Calculations on the strontium thorium oxide Sr2ThO4 (I4/mmm) with r²SCAN+rVV10 yield a theoretical density of 5.94 g/cm³, an energy relative to competing phases of 293 meV per atom and a cohesive energy of 6.37 eV per atom.